DFT results

formula	symmetry	functional	shear modulus μ [GPa]	E [GPa]
Zr₁₅Ag₂Hg₂Sb	P4₂/m	r2SCAN+rVV10	60	154
CuSc₂SbTe₂	P2/m	r2SCAN+rVV10	31	78
Li3Mg2Cr3Si4O16	C2/m	r2SCAN+U	109	272
Y₂SeS₂	Ibca	r2SCAN+rVV10	26	68
RhAl₂	Fm-3m	r2SCAN	39	107
Y₃O₄F	Cmc2₁	r2SCAN	41	111
Mg7Hg8TcSe8S8	R3m	r2SCAN+rVV10	14	39
CsSrRu₄As₄	P4/nmm	r2SCAN	32	82